Calculated properties

When K6Co4O11 (space group C2/m) is calculated with r2SCAN+U, the B0 is 39 GPa.
We ran r2SCAN+rVV10 on Tl5ScO4 (space group P2/c) and found that its B0 is 22 GPa.
We ran PBE on K2TiReO6 (space group Fm-3m) and found that its B0 is 169 GPa.
We ran r2SCAN on perovskite YGaO3 and found that its B0 is 200 GPa.
When Ti2Fe3Sb2 (space group R3m) is calculated with r2SCAN+rVV10, the B0 is 146 GPa.
When Sc2CoNiGa2 (space group Pmc21) is calculated with PBE, the B0 is 113 GPa.
When molybdenum diarsenide (space group C2/m) is calculated with r2SCAN, the B0 is 150 GPa.
We ran r2SCAN on LiW6Ge (space group Pm-3) and found that its B0 is 258 GPa.